When Ca2ZnCdP2 (space group P2/m, monoclinic) (2 + 2 superlattice) is calculated with DFT (PBEsol), the strong-absorption onset (α = 10 μm⁻¹) is 1.812 eV, the R at 589 nm is 46.47 %, the n at 589 nm is 4.817, the optical extinction coefficient at a wavelength of 589 nm is 1.469, the n at 193 nm is 1.132 and the optical extinction coefficient at a wavelength of 193 nm is 1.731.
We ran DFT-LDA on LaYC4 (space group P4/mmm, tetragonal) (1 + 1 superlattice) and found that its V/N is 14.7 Å³/atom.
We ran DFT-LDA on Fe6AlCd (space group Pm-3) (1 + 1 superlattice) and found that its V/N is 11.9 Å³/atom.
When NbMnNi2 (space group I4/mmm) is calculated with PET-OMat-S (machine-learned potential), the stiffness matrix element C44 is 111.0 GPa, the maximum phonon frequency at Γ (simulation cell) is 240.4 cm-1, the polycrystalline Poisson's ratio ν (Hill average) is 0.259, the polycrystalline longitudinal elastic wave velocity vl is 5.040 km s⁻¹, the isotropic aggregate VS is 2.876 km s⁻¹ and the θD from the mean sound velocity is 406.2 K.
When ZrTiGe4 (space group F222, orthorhombic) (1 + 1 superlattice) is calculated with DFT-LDA, the density of electronic states g(E) within roughly 0.4 eV on either side of the Fermi level is 0.385 states/eV per atom.
When AlVO4 (space group Fd-3m, cubic) is calculated with r2SCAN meta-GGA, the CBM effective mass is 2.87 m₀.
We ran HSE06 hybrid DFT on Hf4C3S (space group Cmmm) and found that its calculated bandgap is 0.00 eV.
When MnFeCoGa (space group Pmm2, orthorhombic) (2 + 2 superlattice) is calculated with r2SCAN meta-GGA (remark: doubtful: the cell may not be fully relaxed), the ρ is 8.067 g/cm³, the a-axis length is 4.047 Å, the lattice parameter b is 4.082 Å, the unit-cell edge length c is 5.966 Å, the average distance from Mn to its 8 nearest neighbors is 2.552 Å and the average distance from Fe to its 8 nearest neighbors is 2.492 Å.
We ran r²SCAN+rVV10 on Hf2Zr2FeCoNi2 (space group Amm2, orthorhombic) (2 + 2 superlattice) and found that its enthalpy of formation is -0.26 eV/atom.
We ran PBEsol+DMFT on MnCo2Sn (space group P4/mmm, tetragonal) and found that its largest screened d-shell local moment in the paramagnetic phase is 3.525 μB and its highest instantaneous on-site magnetic moment of the d electrons is 3.677 μB.
When HfZrO4 (space group P21, monoclinic) (2 + 2 superlattice) is calculated with r2SCAN meta-GGA, the V/N is 11.3 Å³/atom.
We ran mTASK on AgInSeS (space group Pc, monoclinic) (2 + 2 superlattice) and found that its calculated bandgap is 0.00 eV.